First-principles data

At the B3LYP-D4/C-PCM level, TS1 (aqueous Ge–Sn cleavage by HF₂⁻, Ge(OH)₃-SnH₃ cluster model of GeSn) (3 further explicit waters, etchant at 1 mol/L, associative path; at this point: Ge-F forms) shows a Ge–Sn distance to the leaving group of 2.612 Å, an imag. freq. (abs. value) of 61 1/cm, a Ge-F distance (forming bond) of 2.467 Å and an entering group–reaction centre–leaving group angle of 79 °.
At the r²SCAN level, an O vacancy in a stack of amorphous Al₂O₃ sandwiched between TiN(001) electrodes (within the amorphous Al₂O₃ layer, d = 3.5 Å from the electrode's outermost plane, interface 2, 3 Al neighbours, 8.6×10¹³ cm^-2) (remark: one site in one model; not checked against measurements) shows a defect formation energy at the electrode Fermi level, referenced to O₂ molecules of 6.38 eV, a gettering energy of this site's O into the electrode on an inner N site, the N moving towards the interface or into it (negative if exothermic) of 7.08 eV, an energy cost of moving oxygen from this site into an existing nitrogen vacancy in the electrode (negative when favourable) of 1.78 eV and a ΔE(O: this site → nearer interface), negative if favorable of 1.98 eV.
At the PBE0-D3(BJ)//ωB97X-D3(BJ) level, the gas-phase reaction Al(CH3)3 + Si(NH2)(OSiH3)3 → Al(NHSi(OSiH3)3)(CH3)2 + CH4 (second reactant: a molecular model of an amino group on oxide; surface modeled: silicon oxynitride) (remark: not checked against measurements; the new group bends back onto the metal, which a surface may not allow) shows a ΔH of reaction at 298 K of -119.1 kJ/mol.
At the r²SCAN level, Co migration by the interstitial mechanism in TiAlN2 (I41/amd) (an ordered alloy) shows a Bader charge of Co in the lowest-energy configuration of -0.46 e, a μ(Co) in the lowest-energy state of 0.0 μ_B, a ΔV_rel (ground state) of 17.5 Å3, a d_min(Co-N) in the lowest-energy configuration of 1.83 Å, a d_min(Co-Al) in the lowest-energy configuration of 2.07 Å and a d_min(Co-Ti) in the lowest-energy configuration of 2.25 Å.